DFT results

With PBE, we obtain for NaLi3H4 (Pm-3m) (remark: doubtful: it includes the strain energy of another functional's geometry) a mixing energy relative to LiH and NaH in the Fm-3m structure of 58.91 meV/atom.